Simulation summary

compound, symmetry, theory, E_f [eV per atom]
CHAsO, Cmc2_1, optB86b-vdW, -0.10